DFT (LDA) gives a (111) film of Sc3In (about 8 Å thick) a work function of 3.96 eV.

DFT-PBEsol predicts that the (11-20) surface of PtNiTe2 (R3m) (7.8 Å film) has a work function of 4.77 eV.

DFT-r2SCAN predicts that the (010) face of Cu3Al (P21/m) (6.7 Å film) has a work function of 4.28 eV.

DFT-PBEsol gives the (110) surface of RuIr (P4/mmm) (5.7 Å film) a work function of 5.26 eV.

AM05 gives a thin (100)-oriented layer of MgZn (about 8 Å thick ({11-20} on the underlying hexagonal axes), with Cd for the outermost Mg) a work function of 3.71 eV.

DFT-PBEsol predicts that the (100) surface of TiNbP2 (Imm2) (8.3 Å film) has a work function of 4.60 eV.

PW91 gives the (101) face of LaRu2P2 (I4/mmm) (11.4 Å film) a work function of 4.75 eV.

DFT (LDA) predicts that the (110) face of Pd (palladium) (6.8 Å film) has a work function of 5.14 eV. Experiment gives it a work function of 5.2 eV (single crystal, (110) face, photoemission).